1. NiGe (P2_13): HSE06 hybrid DFT lowest optical phonon frequency at Γ (imaginary shown as negative) 79.01 1/cm
2. W2Mo4C5Si (P3m1): GGA-PBEsol lowest optical phonon frequency at Γ (imaginary shown as negative) 79.80 1/cm, phonon-limited in-plane resistivity ρab at 300 K 19.67 micro-ohm cm, phonon-limited resistivity along the c axis at 300 K 43.72 micro-ohm cm, electron-phonon coupling constant λ 0.374, average distance an electron travels between collisions at 300 K 8.758 nm
3. MgV2I6 (C2/m): rVV10 lowest optical phonon frequency at Γ (imaginary shown as negative) 43.16 1/cm
4. SnGeSiO6 (P312), -4.5% (0001) biaxial strain, out-of-plane dimension fixed: GGA-PBEsol lowest optical phonon frequency at Γ (imaginary shown as negative) 201.7 1/cm, ε∞ (isotropic average) 3.905, mean long-wavelength refractive index 1.976, Δn (ne − no) -0.010